Computed values

the reaction H2* → 2 H* on Ru(10-15) precovered with 2.4 (Cp) per nm², 1.69 nm² cell
functional: r2SCAN+rVV10//rev-vdW-DF2
remark: the same calculation in rev-vdW-DF2 missed its lab check on clean surfaces' barriers; the search may have missed a lower arrangement of the layer; the top lies below the separated reactants or products
forward activation barrier from the adsorbed reactant: -0.01 eV
reverse reaction barrier with respect to separately adsorbed products: 0.70 eV
transition-state energy relative to the gas-phase reactant: -0.71 eV

the gas-phase abstraction RhCl(CO)2 + H → Rh(CO)2 + HCl
functional: transition-state theory with Eckart tunneling on CCSD(T)//ωB97X-D3(BJ)
remark: not checked against measurements; in ωB97M-V at 300 °C it's limited by collisions, so only an upper bound; part of the path wasn't followed, so the barrier may be higher; overstated, as the saddle lies below the reactants; its basis overbinds saddles with such heavy atoms, so the barrier is probably too low
log₁₀ of the second-order rate constant (cm³ molecule⁻¹ s⁻¹) in the infinite-pressure limit at 100 °C: -8.7
log₁₀ of the second-order rate constant (cm³ molecule⁻¹ s⁻¹) in the infinite-pressure limit at 200 °C: -8.6
log₁₀ of the second-order rate constant (cm³ molecule⁻¹ s⁻¹) in the infinite-pressure limit at 300 °C: -8.6
log₁₀ of the second-order rate constant (cm³ molecule⁻¹ s⁻¹) in the infinite-pressure limit at 400 °C: -8.5